Simulation summary

compound, space group, system, method, remark, result
reaction ZrI4* + AlCl2* → AlCl2I* + ZrI3* on Al-terminated D023-ZrAl3(110), -, -, rev-vdW-DF2, -, "r(Zr···I) of the scissile bond in the transition structure 4.61 Å; TS I···Al distance (bond formation) 2.97 Å; magnitude of the imaginary vibrational wavenumber at the saddle point, slab kept rigid 18 cm-1; q_ads(TS), net Bader charge -1.77 e; E_ZPE(TS) − E_ZPE(IS) -0.01 eV"
"SiH2F(ads) → SiH2(ads) + F(ads) on NiSi(010) (Ni/Si termination, b < a < c)", -, -, harmonic transition-state theory on optB88-vdW//rev-vdW-DF2, the same calculation in rev-vdW-DF2 missed its lab check on barriers; a bond is so stretched that an adsorbate may be little more than its pieces, log10 k_fwd (s⁻¹) at 200 °C 9.7; log10 k_fwd (s⁻¹) at 300 °C 10.2; log10 k_fwd (s⁻¹) at 400 °C 10.6
bilayer of GaSe-type Ga2SSe (Se-Ga-Ga-S from the bottom) on HfS2 in AbC BccB stacking, -, "stacking sequence read from the bottom up, capital letters denote anions, lattice-matched by strain", optB86b-vdW, not checked against measurements; sensitive to the choice of valence shells, energy relative to AbC AbbA stacking 12.22 meV per unit cell; vertical distance between the nearest atomic planes of adjacent layers 3.171 Å
cubic Ge (germanium), "Fd-3m, #227", "germanium vacancy at the 90° Shockley partial dislocation core, Burgers vector 1/6⟨112⟩, line along ⟨110⟩, glide plane (111), core structure: glide set, with the single-period reconstruction, one defect per 16.1 Å of line", DFT (r2SCAN), this method missed its lab check in Si; may include the metastable core's own relaxation, "defect–dislocation binding energy at midgap EF, q = -1 at the core and q = -2 in the bulk, positive for attraction 1.93 eV; Eb to the dislocation (q = 0, Eb > 0 attractive) 1.95 eV; Eb to the dislocation (q = -1, Eb > 0 attractive) 1.90 eV"
Mo(110) (clean surface), -, "C atom (in C6H18N3Ti; bonded to 3 H and N; C-N 1.46 Å; one of 5 alike) of the adsorbed product of the step Ti(NMe2)4 → Ti(NMe2)3* + NMe2*, areal coverage of 0.89 per square nanometer", PBEsol ΔSCF on r²SCAN+rVV10 geometries, not checked against measurements; the product may have lower forms, "core-level C 1s binding-energy shift (relative to C bonded to 3 H and N in gaseous Ti(NMe2)4, a mean over 8 such atoms, after adding the adsorbate-free surface's work function) -0.51 eV"
W_Al at the CSL interface between NiAl(110) and bcc Ta(110), -, "solute on the most open Al site, 0.70 nm² per solute atom, 2:3 surface-cell match, 0° rotation, Ta strain 0.1% and 0.1%", DFT (r2SCAN), "not checked against measurements; an idealized interface, with no sites tried inside the Ta", "bulk-to-segregation-site energy difference for the solute, substitutional in bulk NiAl as reference (negative = exothermic segregation) -0.48 eV"
cubic GaAs (gallium arsenide), "F-43m, #216", "As vacancy at the Ga core of the sessile vacancy-type Frank partial, b = 1/3⟨111⟩, line direction ⟨110⟩, stacking fault on (111), lowest-energy core structure found, one defect per 16.0 Å of dislocation line", DFT (r2SCAN), -, "distance r from the core center, most stable site, charge state -1 0.8 Å"
SiO2 on the polar faces of GaN, -, "N dangling bond (backed by three Ga) (charge -1; 1.0 Å into the GaN from the interface at the N face (000-1) of GaN; nearest its centre are N at 0.0 Å, Ga at 1.8 Å and Ga at 1.8 Å) in a stack", PBEsol on HSE06 geometries, atoms' shifts narrowly missed their lab check; one small model of the interface, "initial-state N 1s binding energy shift due to the defect, for a single atom 0.0 Å from the defect centre -1.98 eV; change in Ga 2p binding energy on introducing the defect (initial-state model, 3-atom average at 1.8 Å from the defect centre) -0.93 eV; initial-state Ga 2p binding energy shift due to the defect, for a single atom 2.9 Å from the defect centre -0.54 eV; change in N 1s binding energy on introducing the defect (initial-state model, 2-atom average at 3.0 Å from the defect centre) -0.65 eV; initial-state contribution to the defect-induced N 1s binding-energy shift ΔEB of an individual atom 3.1 Å from the defect center (algebraically lower of 2 distinct shifts at that distance) -0.64 eV; mean defect-induced chemical shift of the nitrogen 1s binding energy (initial state, 2 atoms, higher-valued of 2 environments at 3.1 Å from the defect centre) -0.53 eV"